[revPBE+D3(BJ)] CdS (space group R3m): calculated E_gap = 1.23 eV [observed: CdS (hexagonal (greenockite)): band gap 2.42 eV (direct)]